Computed values

Sr8PdAu2 (space group C2/m)
functional: DFT (r2SCAN)
remark: metallic, and in good metals electrons carry most of the heat
B/G ratio: 2.42
longitudinal sound velocity vL: 2.79 km/s
vt: 1.44 km/s
average sound velocity: 1.61 km/s
θD: 138 K
minimum lattice thermal conductivity: 0.26 W/mK

U₂RuC₂ (space group I4/mmm)
functional: DFT (r2SCAN)
remark: metallic, and in good metals electrons carry most of the heat
B/G ratio: 3.55
longitudinal sound velocity vL: 4.32 km/s
vt: 1.95 km/s
average sound velocity: 2.20 km/s
θD: 267 K
minimum lattice thermal conductivity: 0.76 W/mK

Th5Np3S8 (space group R-3m)
functional: DFT (r2SCAN)
remark: metallic, and in good metals electrons carry most of the heat
B/G ratio: 2.79
longitudinal sound velocity vL: 4.10 km/s
vt: 2.02 km/s
average sound velocity: 2.27 km/s
θD: 237 K
minimum lattice thermal conductivity: 0.56 W/mK

CsNb4Cl11 (space group Pmma)
functional: DFT (r2SCAN)
B/G ratio: 1.68
longitudinal sound velocity vL: 3.25 km/s
vt: 1.87 km/s
average sound velocity: 2.08 km/s
θD: 213 K
minimum lattice thermal conductivity: 0.46 W/mK

Y₄CuIn₃ (space group P4/mmm)
functional: DFT (r2SCAN)
remark: metallic, and in good metals electrons carry most of the heat
B/G ratio: 2.00
longitudinal sound velocity vL: 4.14 km/s
vt: 2.27 km/s
average sound velocity: 2.53 km/s
θD: 257 K
minimum lattice thermal conductivity: 0.56 W/mK

ordered BeGe₀.₅Si₀.₅As₂ (space group I-4)
functional: DFT (r2SCAN)
B/G ratio: 1.32
longitudinal sound velocity vL: 6.00 km/s
vt: 3.69 km/s
average sound velocity: 4.07 km/s
θD: 451 K
minimum lattice thermal conductivity: 1.0 W/mK

Sr₃Pt (space group P6₃22)
functional: DFT (r2SCAN)
remark: metallic, and in good metals electrons carry most of the heat
B/G ratio: 1.79
longitudinal sound velocity vL: 2.87 km/s
vt: 1.63 km/s
average sound velocity: 1.81 km/s
θD: 154 K
minimum lattice thermal conductivity: 0.28 W/mK

sodium monosilicide (space group C2/c)
functional: DFT (r2SCAN)
B/G ratio: 1.83
longitudinal sound velocity vL: 4.44 km/s
vt: 2.50 km/s
average sound velocity: 2.78 km/s
θD: 288 K
minimum lattice thermal conductivity: 0.64 W/mK

IrPt₂Ga₈ (space group C2/m)
functional: DFT (r2SCAN)
remark: metallic, and in good metals electrons carry most of the heat
B/G ratio: 2.35
longitudinal sound velocity vL: 4.10 km/s
vt: 2.14 km/s
average sound velocity: 2.39 km/s
θD: 280 K
minimum lattice thermal conductivity: 0.72 W/mK

La2PdCuAs2O2 (space group P-4m2)
functional: DFT (r2SCAN)
remark: metallic, and in good metals electrons carry most of the heat
B/G ratio: 2.29
longitudinal sound velocity vL: 4.42 km/s
vt: 2.32 km/s
average sound velocity: 2.60 km/s
θD: 293 K
minimum lattice thermal conductivity: 0.73 W/mK

BaAl₂TeO₆ (space group C2/c)
functional: DFT (r2SCAN)
B/G ratio: 1.62
longitudinal sound velocity vL: 5.12 km/s
vt: 2.98 km/s
average sound velocity: 3.31 km/s
θD: 400 K
minimum lattice thermal conductivity: 1.0 W/mK

lead barysilite (Pb₃Si₂O₇)
functional: DFT (r2SCAN)
B/G ratio: 2.08
longitudinal sound velocity vL: 2.69 km/s
vt: 1.46 km/s
average sound velocity: 1.63 km/s
θD: 191 K
minimum lattice thermal conductivity: 0.49 W/mK

cadmium dolomite (Mg₀.₅Cd₀.₅CO₃)
functional: DFT (r2SCAN)
B/G ratio: 2.18
longitudinal sound velocity vL: 6.61 km/s
vt: 3.53 km/s
average sound velocity: 3.94 km/s
θD: 539 K
minimum lattice thermal conductivity: 1.6 W/mK

YCuSnSe₃ (space group P2₁/m)
functional: DFT (r2SCAN)
B/G ratio: 1.94
longitudinal sound velocity vL: 3.35 km/s
vt: 1.85 km/s
average sound velocity: 2.06 km/s
θD: 211 K
minimum lattice thermal conductivity: 0.46 W/mK

Sc₂GaSn (space group P2₁/m)
functional: DFT (r2SCAN)
remark: metallic, and in good metals electrons carry most of the heat
B/G ratio: 1.67
longitudinal sound velocity vL: 5.21 km/s
vt: 3.01 km/s
average sound velocity: 3.34 km/s
θD: 355 K
minimum lattice thermal conductivity: 0.80 W/mK

BaCaSn (space group Pnma)
functional: DFT (r2SCAN)
B/G ratio: 1.51
longitudinal sound velocity vL: 3.60 km/s
vt: 2.14 km/s
average sound velocity: 2.37 km/s
θD: 209 K
minimum lattice thermal conductivity: 0.39 W/mK